one Co atom on free-standing monolayer h-BN with a four-atom hole (one N and its three neighbours); RPBE on r2SCAN+rVV10 geometries (remark: the same calculation in r2SCAN+rVV10 missed its lab check); binding energy (at its deepest site, against the free atom, positive if bound): 5.56 eV; energy relative to an adatom on the pristine sheet (at its deepest site): -5.55 eV
single Zr adatom on a free-standing pristine 1H-WS2 monolayer; HSE06+rVV10 on r2SCAN+rVV10 geometries (remark: the same calculation in r2SCAN+rVV10 missed its lab check); binding energy (at its deepest site, against the free atom, positive if bound): 2.35 eV; energy relative to the free atom (at the transition state for passing through): 0.79 eV
Re/1H-MoS2 free-standing monolayer with two adjacent top-face S monovacancies (one Re atom); r2SCAN+rVV10 (remark: this method missed its lab check; a second code binds it more weakly; a lower state that displaces an atom of the sheet isn't counted); binding energy (at its deepest site, against the free atom, positive if bound): 5.03 eV
Pt adatom on suspended graphene containing a divacancy (DV); RPBE on r2SCAN+rVV10 geometries (remark: the same calculation in r2SCAN+rVV10 missed its lab check); binding energy (at its deepest site, against the free atom, positive if bound): 5.86 eV; energy relative to the free atom (at the transition state for passing through): -5.63 eV; energy relative to an adatom on the pristine sheet (at its deepest site): -4.77 eV; energy relative to an adatom on the pristine sheet (at the transition state for passing through): -4.54 eV
isolated Ga atom on a suspended pristine 1T-TiS2 monolayer; r2SCAN+rVV10 (remark: this method missed its lab check); binding energy (at its deepest site, against the free atom, positive if bound): 2.99 eV; energy relative to the free atom (at the transition state for passing through): 0.24 eV; energy relative to bulk Ga (at its deepest site): 0.05 eV; energy relative to bulk Ga (at the transition state for passing through): 3.27 eV
one Hf atom on free-standing monolayer 1H-MoSe2 with a vacancy of one Mo and three of its Se neighbours (cut from the upper face); HSE06+rVV10 on r2SCAN+rVV10 geometries (remark: the same calculation in r2SCAN+rVV10 missed its lab check); binding energy (at its deepest site, against the free atom, positive if bound): 8.52 eV; energy relative to an adatom on the pristine sheet (at its deepest site): -6.31 eV
single Sb atom on freestanding GaS monolayer with one S vacancy in the top S layer; RPBE on r2SCAN+rVV10 geometries (remark: the same calculation in r2SCAN+rVV10 missed its lab check; may not be converged); binding energy (at its deepest site, against the free atom, positive if bound): 1.79 eV; energy relative to the free atom (at the transition state for passing through): 1.52 eV; energy relative to an adatom on the pristine sheet (at its deepest site): -1.89 eV; energy relative to an adatom on the pristine sheet (at the transition state for passing through): 1.43 eV
one K atom on free-standing pristine monolayer 1T-SnS2; r2SCAN+rVV10 (remark: this method missed its lab check); binding energy (at its deepest site, against the free atom, positive if bound): 2.75 eV; energy relative to bulk K (at its deepest site): -1.83 eV